Calculated properties

Within rev-vdW-DF2, Mg4Pt2Ag (R-3m, rhombohedral) (-2.4% (0001) biaxial strain, out-of-plane dimension fixed) is found to have a density of states within about 0.2 eV of the Fermi level of 0.353 states/eV per atom.
Within HSE03, SrSb4 (P21/c, monoclinic) is found to have a theoretical smallest direct gap of 0.868 eV.
Pt5Ru (Cmmm, orthorhombic) was studied in PBEsol, where its volume equals 14.7 Å³ per atom.
Y2ScFe9 (R-3m, rhombohedral) was studied in PBEsol, where its formation energy equals -0.08 eV per atom.